DFT results

1. hydroxylated monoclinic HfO₂ (1̄11) facet with 2.3 terminal OH and 2.3 μ-OH groups per nm², surface O atom (bonded to 2 Hf, and to Zr of the adsorbate; 0.7 Å below the adsorbate-free surface's top heavy atom) beside the adsorbed product of the step O-H* + O-Zr(C5H5)(NMe2)2* → (O)2Zr(C5H5)(NMe2)* + HNMe2 (earlier: ZrCp(NMe2)3 binds at O-H and loses NMe2 as HNMe2), surface concentration Γ = 0.76 nm⁻²: r2SCAN on r2SCAN+rVV10 geometries (remark: the product may have lower forms) initial-state Bader charge of O (no core hole) -1.28 e, final-state Bader charge of O, including the core-hole charge -0.79 e